Computed values

* a-InGaZnO₄, Ga atom (with a share of the trapped electrons; neighbours O at 1.86, 1.89 and 1.91 Å; nearest metal Ga at 2.53 Å; 1.38 Å from the defect) at an O vacancy (charge 0; the missing O was bonded to 2 Ga and 1 Zn; nearest metals Ga at 1.4 Å, Ga at 1.5 Å, Zn at 2.8 Å, In at 2.9 Å and In at 3.4 Å): HSE06 ΔSCF on r²SCAN geometries (remark: not checked against measurements; a learned potential made the glass; includes a lasting rearrangement of the glass) core-level Ga 2p binding-energy shift (relative to its element's mean in the defect-free film) -0.60 eV